| compound | space group | theory | result |
|---|---|---|---|
| Ca3Pd7Cu2 | R-3m | DFT (r2SCAN) | density of states at the Fermi level 0.36 per eV per atom |
| Ti2MoAu2 | Cmmm | DFT (r2SCAN) | partial DOS of Ti 3d states at EF per eV and Ti atom 0.72; partial DOS of Mo 4d states at EF per eV and Mo atom 0.69; partial DOS of Au 5d states at EF per eV and Au atom 0.056 |
| Ba6Pt2Au | P-31m | r²SCAN+rVV10 | average Bader charge of Ba 0.84 e; average Bader charge of Pt -1.78 e; average Bader charge of Au -1.49 e |
| Rb2S5 | P212121 | r²SCAN+rVV10 | elastic stiffness constant C44 6.7 GPa; elastic stiffness constant C55 7.0 GPa; elastic stiffness constant C66 8.4 GPa |